First-principles data

| Formula | Symmetry | Theory | Formation enthalpy [eV per atom] | observed |
|---|---|---|---|---|
| AgCuI2 | P-4m2 | hybrid DFT (HSE06) | -0.4 | - |
| monoclinic NaZnNb3O9 | Cc | PBE0 | -2.5 | - |
| AlO(OH) | R3m | r²SCAN+D4 | -2.5 | AlO(OH) (γ, boehmite, Cmcm): formation enthalpy -236.09 kcal/mol (298 K) |
| monoclinic TiCo2P6 | P2_1/c | DFT (PBEsol) | -0.5 | - |